{"formula": "MoNb2CN2", "sg": "I4/mmm", "xc": "r2SCAN-L", "average DOS within approximately ±0.2 eV of the Fermi level [states/eV per atom]": 0.570}
{"formula": "IrAl5", "sg": "Pmmm", "case": "+2.4% biaxial strain parallel to (010), zero out-of-plane strain", "xc": "MGGAC", "average DOS within approximately ±0.2 eV of the Fermi level [states/eV per atom]": 0.343}
{"formula": "V3Nb3Pt2", "sg": "R32", "xc": "BLYP", "remark": "doubtful: the average over energy may be far from the value at the Fermi level itself, and can even change the other way", "average DOS within approximately ±0.2 eV of the Fermi level [states/eV per atom]": 1.508}
{"formula": "PtAgCu2", "sg": "P2/m", "xc": "r2SCAN meta-GGA", "average DOS within approximately ±0.2 eV of the Fermi level [states/eV per atom]": 0.320, "mean Fermi velocity ⟨v_F⟩ [10⁵ m/s]": 7.744, "isotropically averaged Drude plasma energy [eV]": 6.492, "direction-averaged ρλ [10⁻¹⁶ Ω m²]": 10.24}
{"formula": "HfZrCN", "sg": "Pmn2_1", "xc": "r2SCAN meta-GGA", "average DOS within approximately ±0.2 eV of the Fermi level [states/eV per atom]": 0.212}
{"formula": "Ta2MoSe4Te2", "sg": "P3m1", "case": "-2.4% [11-20] uniaxial strain", "xc": "r2SCAN+rVV10", "average DOS within approximately ±0.2 eV of the Fermi level [states/eV per atom]": 0.608, "strain-induced change in total energy [meV per atom]": 6.003, "uniaxial tensile stress (negative in compression) [GPa]": -3.381}
{"formula": "Ta8Al", "sg": "I4/mmm", "case": "under biaxial strain of +1% in the (001) plane", "xc": "r2SCAN+SOC", "average DOS within approximately ±0.2 eV of the Fermi level [states/eV per atom]": 1.025, "strain-induced change in total energy [meV per atom]": 2.355, "⟨σ_∥⟩ (tension positive) [GPa]": 1.858}
{"formula": "Mg2ZrAu4Ge", "sg": "P4/mmm", "case": "in the Mg2ZrRh4Ge lattice", "xc": "r2SCAN meta-GGA", "average DOS within approximately ±0.2 eV of the Fermi level [states/eV per atom]": 0.386}
{"formula": "TiAu4Al", "sg": "Cmmm", "xc": "GGA-PBEsol", "average DOS within approximately ±0.2 eV of the Fermi level [states/eV per atom]": 0.288, "VRH shear modulus G [GPa]": 48.32, "Hill Young's modulus E_H [GPa]": 132.4, "ν (Hill average)": 0.370, "aggregate compressional wave velocity V_P [km s⁻¹]": 3.997, "isotropic aggregate V_S [km s⁻¹]": 1.813}
{"formula": "TiV2S3Se3", "sg": "P3m1", "xc": "r2SCAN+D3(BJ)", "average DOS within approximately ±0.2 eV of the Fermi level [states/eV per atom]": 0.405, "spin polarization near E_F [%]": 70.24, "largest local spin magnetic moment μ_spin [μB]": 1.220}
{"formula": "LaYP2", "sg": "P4/mmm", "xc": "HSE12s", "average DOS within approximately ±0.2 eV of the Fermi level [states/eV per atom]": 0.038, "VRH shear modulus G [GPa]": 56.99, "Hill Young's modulus E_H [GPa]": 139.1, "elastic constant C11 [GPa]": 154.5, "elastic constant C12 [GPa]": 65.25, "elastic constant C13 [GPa]": 29.17}
{"formula": "Mn4Pd3Ni", "sg": "P4/mmm", "xc": "r2SCAN meta-GGA", "average DOS within approximately ±0.2 eV of the Fermi level [states/eV per atom]": 0.280, "spin polarization near E_F [%]": -11.34, "largest local spin magnetic moment μ_spin [μB]": 4.226}
{"formula": "Rh2CuAl", "sg": "P4mm", "xc": "GGA-PBEsol", "average DOS within approximately ±0.2 eV of the Fermi level [states/eV per atom]": 0.889, "mean Fermi velocity ⟨v_F⟩ [10⁵ m/s]": 2.989, "VRH shear modulus G [GPa]": 77.78, "Hill Young's modulus E_H [GPa]": 207.4, "elastic constant C11 [GPa]": 267.6, "elastic constant C12 [GPa]": 158.6}
{"formula": "Heusler Fe2GaV", "case": "-2.25% biaxial strain parallel to (001), zero out-of-plane strain", "xc": "WC", "average DOS within approximately ±0.2 eV of the Fermi level [states/eV per atom]": 0.141}
{"formula": "Zr2CN", "sg": "I4_1/amd", "case": "in the Ti2CN lattice", "xc": "BEEF-vdW", "average DOS within approximately ±0.2 eV of the Fermi level [states/eV per atom]": 0.203}
{"formula": "Sb3S2", "sg": "R-3m", "xc": "HSE06 hybrid DFT", "average DOS within approximately ±0.2 eV of the Fermi level [states/eV per atom]": 0.482}
{"formula": "Zr2Zn", "sg": "P6_3/mmc", "xc": "GGA-PBEsol", "average DOS within approximately ±0.2 eV of the Fermi level [states/eV per atom]": 1.446, "isotropically averaged Drude plasma energy [eV]": 3.720, "ħω_p,ab [eV]": 3.700, "intraband plasma energy for polarisation parallel to the c axis [eV]": 3.761, "direction-averaged ρλ [10⁻¹⁶ Ω m²]": 10.43, "ρ_0λ within the basal plane [10⁻¹⁶ Ω m²]": 10.55}
{"formula": "Ni2Ge", "sg": "P6_3/mmc", "case": "under biaxial strain of +1% in the (0001) plane", "xc": "HSE06 hybrid DFT", "average DOS within approximately ±0.2 eV of the Fermi level [states/eV per atom]": 0.420, "strain-induced change in total energy [meV per atom]": 3.080, "⟨σ_∥⟩ (tension positive) [GPa]": 4.030}
{"formula": "TaWMo2N4", "sg": "P-3m1", "case": "at 6 GPa", "xc": "HSE06 hybrid DFT", "average DOS within approximately ±0.2 eV of the Fermi level [states/eV per atom]": 0.268}
{"formula": "Ti4TaV3Mn2", "sg": "Amm2", "case": "+1% [100] uniaxial strain", "xc": "r2SCAN meta-GGA", "average DOS within approximately ±0.2 eV of the Fermi level [states/eV per atom]": 1.251, "strain-induced change in total energy [meV per atom]": 0.758, "uniaxial tensile stress (negative in compression) [GPa]": 1.616}
{"formula": "In2S", "sg": "Cmcm", "case": "under biaxial strain of -1.5% in the (001) plane", "xc": "HSE06 hybrid DFT", "average DOS within approximately ±0.2 eV of the Fermi level [states/eV per atom]": 0.153, "⟨σ_∥⟩ (tension positive) [GPa]": -1.988}
{"formula": "La3TlC", "sg": "Pm-3m", "xc": "LAK", "average DOS within approximately ±0.2 eV of the Fermi level [states/eV per atom]": 0.458}
{"formula": "LaAuZn3", "sg": "I4mm", "case": "in the SrAuZn3 lattice", "xc": "r2SCAN+SOC", "average DOS within approximately ±0.2 eV of the Fermi level [states/eV per atom]": 0.682}
{"formula": "Zr4PdAu", "sg": "Cmmm", "xc": "r2SCAN+SOC", "average DOS within approximately ±0.2 eV of the Fermi level [states/eV per atom]": 0.616}
{"formula": "HfZr3Pt2", "sg": "P4mm", "xc": "AM05", "average DOS within approximately ±0.2 eV of the Fermi level [states/eV per atom]": 0.509}
{"formula": "Ti2ZnN", "sg": "P6_3/mmc", "case": "under biaxial strain of +2% in the (0001) plane", "xc": "TM", "average DOS within approximately ±0.2 eV of the Fermi level [states/eV per atom]": 0.465, "strain-induced change in total energy [meV per atom]": 9.976, "⟨σ_∥⟩ (tension positive) [GPa]": 6.636}
{"formula": "Zr2Ni2Sn", "sg": "Cmmm", "xc": "OFR2", "average DOS within approximately ±0.2 eV of the Fermi level [states/eV per atom]": 0.614}
{"formula": "RhPd", "sg": "P4/mmm", "xc": "r2SCAN+rVV10", "average DOS within approximately ±0.2 eV of the Fermi level [states/eV per atom]": 1.622, "mean Fermi velocity ⟨v_F⟩ [10⁵ m/s]": 3.653}
{"formula": "Lu2GaTe", "sg": "R-3m", "xc": "DFT-LDA", "average DOS within approximately ±0.2 eV of the Fermi level [states/eV per atom]": 0.373, "mean Fermi velocity ⟨v_F⟩ [10⁵ m/s]": 5.743}
{"formula": "Cu5S2SeTe2", "sg": "R3m", "xc": "GGA-PBEsol", "average DOS within approximately ±0.2 eV of the Fermi level [states/eV per atom]": 0.711}
{"formula": "HfTiCN", "sg": "I4_1md", "xc": "BLYP", "average DOS within approximately ±0.2 eV of the Fermi level [states/eV per atom]": 0.308}
{"formula": "SrNiMn2", "sg": "R3m", "xc": "HSE06 hybrid DFT", "remark": "not the ground state", "average DOS within approximately ±0.2 eV of the Fermi level [states/eV per atom]": 0.476, "spin polarization near E_F [%]": -28.22, "largest local spin magnetic moment μ_spin [μB]": 4.374}